DFT results

Compound, Theory, Remark, Sb–Te bond length to the nearest neighbor (q = +2) [angstrom], "Bader (QTAIM) charge of the Sb atom, q = +2 [e]", Sb–Te bond length to the nearest neighbor (q = +1) [angstrom], "Bader (QTAIM) charge of the Sb atom, q = +1 [e]", Sb–Te bond length to the nearest neighbor (q = 0) [angstrom], "Bader (QTAIM) charge of the Sb atom, q = 0 [e]"
substitutional Sb on the Mo site in freestanding 2H-MoTe2 monolayer, HSE, "such sites, shapes and spins missed their lab check", 2.88, 0.70, 2.87, 0.71, 2.87, 0.73